Computed values

When Fe3SnCd2 (P4/mmm, no. 123) is calculated with LDA (remark: doubtful: it relaxed to a cell whose proportions differ from the given one's by over 8%; without LO-TO splitting), the highest-frequency Γ mode without LO–TO splitting is 232 cm⁻¹.
We ran MS1 on RuPtP (F-43m, no. 216) and found that its formation energy per atom is -0.46 eV/atom.